{"compound": "AuPd4Nb5", "space_group": "P4/mmm, No. 123", "method": "r2SCAN meta-GGA", "Nb-4d N(EF) per eV per Nb atom": 0.99, "Pd-4d N(EF) per eV per Pd atom": 0.32, "Au-5d N(EF) per eV per Au atom": 0.14}
{"compound": "BeAl2SiN4", "space_group": "I-42m", "method": "r2SCAN meta-GGA", "principal component of the electric field gradient at the beryllium site [×10²¹ V/m²]": 0.154, "ηQ(Be)": 0.00, "Be NQCC (absolute value) [MHz]": 0.197, "position of the highest-frequency peak in the beryllium NQR spectrum [MHz]": 0.098, "principal component of the electric field gradient at the aluminum site [×10²¹ V/m²]": -0.76, "ηQ(Al)": 0.00}
{"compound": "Ti12Zr6O", "space_group": "R-3m, No. 166", "method": "r2SCAN meta-GGA", "density of states at the Fermi level [per eV per atom]": 0.88}
{"compound": "Ga4CuMg5", "space_group": "P4/mmm, No. 123", "method": "r2SCAN meta-GGA", "ΔEf [eV/atom]": -0.11}
{"compound": "Sn3CoBa", "space_group": "I4mm, No. 107", "method": "r2SCAN meta-GGA", "net magnetization [μ_B/atom]": 0.00}
{"compound": "PtFe4Ti5", "space_group": "P4/mmm, No. 123", "method": "r2SCAN meta-GGA", "ΔEf [eV/atom]": -0.37}
{"compound": "Ga2Pd3Ba2", "space_group": "C2/m, No. 12", "method": "r2SCAN meta-GGA", "density of states at the Fermi level [per eV per atom]": 0.58}
{"compound": "Ga4Ni5Nb", "space_group": "P4/mmm, No. 123", "method": "r2SCAN meta-GGA", "interband part of Im ε(ω) at a photon energy of 0.5 eV": 53, "interband part of Im ε(ω) at a photon energy of 0.75 eV": 26, "interband part of Im ε(ω) at a photon energy of 1 eV": 14, "interband part of Im ε(ω) at a photon energy of 1.25 eV": 10, "interband part of Im ε(ω) at a photon energy of 1.5 eV": 11, "interband part of Im ε(ω) at a photon energy of 2 eV": 11}
{"compound": "CuBaN", "space_group": "P4_2/mmc, No. 131", "method": "r2SCAN meta-GGA", "Ba-5d N(EF) per eV per Ba atom": 0.079, "Cu-3d N(EF) per eV per Cu atom": 0.095, "N-2p N(EF) per eV per N atom": 0.25}
{"compound": "Al12ZnY4", "space_group": "Im-3m, No. 229", "method": "r2SCAN meta-GGA", "density of states at the Fermi level [per eV per atom]": 0.38}
{"compound": "PaCuTlSe3", "space_group": "Cmcm, No. 63", "method": "r2SCAN+rVV10", "a-axis electron effective mass [m₀]": 2.5, "me* along b [m₀]": 6.0, "me*[001] [m₀]": 12}
{"compound": "C20H19NO4S", "space_group": "P1, No. 1", "method": "r2SCAN+rVV10", "a-axis electron effective mass [m₀]": 1.7}